beta-Cu<sub>3</sub>Ti by r²SCAN → rigidity modulus 58 GPa, Young's modulus 156 GPa
RbLiO (Pnma) by r²SCAN → rigidity modulus 13 GPa, Young's modulus 35 GPa
Mn8H5 (P-3m1) by r²SCAN → rigidity modulus 72 GPa, Young's modulus 165 GPa
Cs2TaCl4F2 (C2/m) by r2SCAN+rVV10 → rigidity modulus 6 GPa, Young's modulus 16 GPa
CaMgZnAs2 (P3m1) by r2SCAN+rVV10 → rigidity modulus 43 GPa, Young's modulus 104 GPa
TaMnPd6 (P4/mmm) by r²SCAN → rigidity modulus 86 GPa, Young's modulus 223 GPa
FeGaMn (P4/mmm, no. 123) by r²SCAN → rigidity modulus 68 GPa, Young's modulus 169 GPa
Hf3SnC (Cmcm) by r²SCAN → rigidity modulus 83 GPa, Young's modulus 209 GPa
Ag<sub>4</sub>Pd<sub>5</sub> (I4/mmm, no. 139) by r²SCAN → rigidity modulus 46 GPa, Young's modulus 126 GPa
BiSb<sub>3</sub>Te<sub>3</sub> (R-3m, no. 166) by r2SCAN+rVV10 → rigidity modulus 22 GPa, Young's modulus 54 GPa
CuSe<sub>7</sub>SnY<sub>3</sub> (P6<sub>3</sub>, no. 173) by r2SCAN+rVV10 → rigidity modulus 26 GPa, Young's modulus 67 GPa
Cr<sub>4</sub>Se<sub>8</sub>Si (F-43m, no. 216) by r2SCAN+U → rigidity modulus 29 GPa, Young's modulus 74 GPa
C<sub>3</sub>Cr<sub>2</sub>Ta<sub>2</sub> (C2/m, no. 12) by r²SCAN → rigidity modulus 156 GPa, Young's modulus 380 GPa
PbGeTe2 (Pm) by r2SCAN+rVV10 → rigidity modulus 17 GPa, Young's modulus 45 GPa
GeSb<sub>3</sub>Zr<sub>5</sub> (P6<sub>3</sub>/mcm, no. 193) by r²SCAN → rigidity modulus 71 GPa, Young's modulus 177 GPa
Cu<sub>2</sub>Ge<sub>2</sub>Y (I4/mmm, no. 139) by r2SCAN+rVV10 → rigidity modulus 63 GPa, Young's modulus 160 GPa
GdLaO<sub>2</sub> (R-3m, no. 166) by r²SCAN → rigidity modulus 80 GPa, Young's modulus 196 GPa
InAlSeS2 (Cc) by r²SCAN → rigidity modulus 19 GPa, Young's modulus 46 GPa
beta′-MoO3 (P21/c) by r2SCAN+U → rigidity modulus 42 GPa, Young's modulus 89 GPa
In<sub>4</sub>La<sub>4</sub>O<sub>11</sub> (P1, no. 1) by r²SCAN → rigidity modulus 53 GPa, Young's modulus 140 GPa
BaCuScTe<sub>3</sub> (Cmcm, no. 63) by r2SCAN+rVV10 → rigidity modulus 26 GPa, Young's modulus 65 GPa
CdGa<sub>4</sub>MnS<sub>8</sub> (P-4, no. 81) by r2SCAN+rVV10 → rigidity modulus 24 GPa, Young's modulus 61 GPa
Au<sub>4</sub>Cs<sub>12</sub>Rb<sub>3</sub> (Im-3m, no. 229) by r²SCAN → rigidity modulus 2 GPa, Young's modulus 4 GPa
Al<sub>3</sub>O<sub>6</sub>V (R3, no. 146) by r2SCAN+U → rigidity modulus 124 GPa, Young's modulus 319 GPa
NiSc (Pm-3m, no. 221) by r²SCAN → rigidity modulus 50 GPa, Young's modulus 130 GPa
Pt<sub>2</sub>Sc<sub>7</sub>Te<sub>2</sub> (Imm2, no. 44) by r2SCAN+rVV10 → rigidity modulus 39 GPa, Young's modulus 101 GPa
Ni<sub>3</sub>ScSi<sub>2</sub> (Pmmn, no. 59) by r²SCAN → rigidity modulus 61.1 GPa, Young's modulus 164 GPa
Fe<sub>13</sub>Si<sub>2</sub> (P-1, no. 2) by r²SCAN → rigidity modulus 75 GPa, Young's modulus 195 GPa
InPd<sub>2</sub> (Pnma, no. 62) by r²SCAN → rigidity modulus 37 GPa, Young's modulus 103 GPa
CaIrSn (Pnma, no. 62) by r2SCAN+rVV10 → rigidity modulus 33 GPa, Young's modulus 90 GPa
CTaV (P2/m, no. 10) by r2SCAN+rVV10 → rigidity modulus 142 GPa, Young's modulus 359 GPa
SiS2 (Fd-3m) by r²SCAN → rigidity modulus 56 GPa, Young's modulus 134 GPa